Computed values

Compound; Symmetry; Functional; Result
tetragonal CaMnNiAs₂; I-4m2, no. 119; r²SCAN; "3d-projected electron count per Mn site in the occupied bands 5.7; E_F-referenced center of mass of the occupied Mn 3d partial DOS -3.05 eV; 3d-projected electron count per Ni site in the occupied bands 8.9; E_F-referenced center of mass of the occupied Ni 3d partial DOS -1.75 eV; 4s-projected electron count per As site in the occupied bands 1.7; E_F-referenced center of mass of the occupied As 4s partial DOS -11.63 eV"
tetragonal Er₂Mn₃Si₅; P4/mnc, no. 128; r²SCAN; "5d-projected electron count per Er site in the occupied bands 2.5; E_F-referenced center of mass of the occupied Er 5d partial DOS -3.21 eV; 3d-projected electron count per Mn site in the occupied bands 5.9; E_F-referenced center of mass of the occupied Mn 3d partial DOS -2.39 eV; 3p-projected electron count per Si site in the occupied bands 2.9; E_F-referenced center of mass of the occupied Si 3p partial DOS -4.04 eV"
Y3Rh2Sn; P4/mmm; r²SCAN; "4d-projected electron count per Y site in the occupied bands 2.0; E_F-referenced center of mass of the occupied Y 4d partial DOS -2.50 eV; 4d-projected electron count per Rh site in the occupied bands 8.4; E_F-referenced center of mass of the occupied Rh 4d partial DOS -2.51 eV; 5s-projected electron count per Sn site in the occupied bands 1.4; E_F-referenced center of mass of the occupied Sn 5s partial DOS -7.65 eV"
RbGa2Bi2; I4/mmm; r²SCAN+rVV10; "4p-projected electron count per Rb site in the occupied bands 6.0; E_F-referenced center of mass of the occupied Rb 4p partial DOS -12.85 eV; 4s-projected electron count per Ga site in the occupied bands 1.3; E_F-referenced center of mass of the occupied Ga 4s partial DOS -5.79 eV; 4p-projected electron count per Ga site in the occupied bands 1.8; 6s-projected electron count per Bi site in the occupied bands 1.7"
CaPd5Sb3; Cmcm; r²SCAN; "4d-projected electron count per Pd site in the occupied bands 9.4; E_F-referenced center of mass of the occupied Pd 4d partial DOS -3.27 eV; 5s-projected electron count per Sb site in the occupied bands 1.6; E_F-referenced center of mass of the occupied Sb 5s partial DOS -10.07 eV; 5p-projected electron count per Sb site in the occupied bands 3.6; E_F-referenced center of mass of the occupied Sb 5p partial DOS -3.74 eV"
cubic BaSrZrSnO₆; F-43m, no. 216; r²SCAN; "5p-projected electron count per Ba site in the occupied bands 5.9; DOS-weighted average of E − E_VBM over occupied Ba 5p states -10.37 eV; 4d-projected electron count per Zr site in the occupied bands 1.9; DOS-weighted average of E − E_VBM over occupied Zr 4d states -2.85 eV; 5s-projected electron count per Sn site in the occupied bands 0.6; DOS-weighted average of E − E_VBM over occupied Sn 5s states -6.19 eV"
monoclinic Mn₂O₃F; C2, no. 5; r²SCAN+U; "3d-projected electron count per Mn site in the occupied bands 4.8; E_F-referenced center of mass of the occupied Mn 3d partial DOS -4.69 eV; 2p-projected electron count per O site in the occupied bands 5.0; E_F-referenced center of mass of the occupied O 2p partial DOS -3.95 eV; 2p-projected electron count per F site in the occupied bands 5.6; E_F-referenced center of mass of the occupied F 2p partial DOS -5.89 eV"
monoclinic Na₂Sr₃Cl₈; C2/m, no. 12; r²SCAN+rVV10; "3p-projected electron count per Cl site in the occupied bands 5.8; DOS-weighted average of E − E_VBM over occupied Cl 3p states -0.87 eV"
orthorhombic Fe₈GaGe₂; Immm, no. 71; r²SCAN; "4s-projected electron count per Ge site in the occupied bands 1.5; E_F-referenced center of mass of the occupied Ge 4s partial DOS -9.89 eV; 4p-projected electron count per Ge site in the occupied bands 3.3; E_F-referenced center of mass of the occupied Ge 4p partial DOS -4.32 eV"
cubic ScNiRuGa; F-43m, no. 216; r²SCAN; "3d-projected electron count per Sc site in the occupied bands 1.9; E_F-referenced center of mass of the occupied Sc 3d partial DOS -2.60 eV; 3d-projected electron count per Ni site in the occupied bands 8.8; E_F-referenced center of mass of the occupied Ni 3d partial DOS -2.30 eV; 4d-projected electron count per Ru site in the occupied bands 7.6; E_F-referenced center of mass of the occupied Ru 4d partial DOS -2.25 eV"
monoclinic CaY₂Po₄; P2/m, no. 10; r²SCAN+rVV10; "4d-projected electron count per Y site in the occupied bands 1.8; DOS-weighted average of E − E_VBM over occupied Y 4d states -2.42 eV; 6p-projected electron count per Po site in the occupied bands 4.8; DOS-weighted average of E − E_VBM over occupied Po 6p states -2.17 eV"
hexagonal elpasolite Cs₂NaCrF₆; -; r²SCAN+U; "5p-projected electron count per Cs site in the occupied bands 5.9; DOS-weighted average of E − E_VBM over occupied Cs 5p states -6.40 eV; 3d-projected electron count per Cr site in the occupied bands 3.9; DOS-weighted average of E − E_VBM over occupied Cr 3d states -1.96 eV; 2p-projected electron count per F site in the occupied bands 5.7; DOS-weighted average of E − E_VBM over occupied F 2p states -3.28 eV"
monoclinic Cu₃In₂(PO₄)₄; P2₁/c, no. 14; r²SCAN+U; "3p-projected electron count per P site in the occupied bands 1.0; DOS-weighted average of E − E_VBM over occupied P 3p states -5.30 eV; 2p-projected electron count per O site in the occupied bands 5.0; DOS-weighted average of E − E_VBM over occupied O 2p states -3.16 eV"
AgPtTe4; C2/m; r²SCAN+rVV10; "4d-projected electron count per Ag site in the occupied bands 9.7; E_F-referenced center of mass of the occupied Ag 4d partial DOS -5.01 eV; 5d-projected electron count per Pt site in the occupied bands 8.8; E_F-referenced center of mass of the occupied Pt 5d partial DOS -4.11 eV; 5s-projected electron count per Te site in the occupied bands 1.9; E_F-referenced center of mass of the occupied Te 5s partial DOS -11.69 eV"
Sr14Sn3P12; R3; r²SCAN+rVV10; "5s-projected electron count per Sn site in the occupied bands 1.4; DOS-weighted average of E − E_VBM over occupied Sn 5s states -7.56 eV; 5p-projected electron count per Sn site in the occupied bands 2.5; 3p-projected electron count per P site in the occupied bands 4.7; DOS-weighted average of E − E_VBM over occupied P 3p states -1.48 eV"
orthorhombic Nb₅Ru₆Zn; Cmmm, no. 65; r²SCAN; "4d-projected electron count per Nb site in the occupied bands 4.1; E_F-referenced center of mass of the occupied Nb 4d partial DOS -3.43 eV; 4d-projected electron count per Ru site in the occupied bands 7.3; E_F-referenced center of mass of the occupied Ru 4d partial DOS -3.30 eV; 3d-projected electron count per Zn site in the occupied bands 10; E_F-referenced center of mass of the occupied Zn 3d partial DOS -7.45 eV"